First-principles data

HSE06+D3 predicts that hexagonal WMoTe$_{4}$ (No. 187) has a theoretical least direct gap of 1.33 eV and a density of 9.52 g/cm³.
r2SCAN meta-GGA predicts that monoclinic CuSi$_{2}$P$_{3}$ (No. 9) has a theoretical least direct gap of 0.53 eV.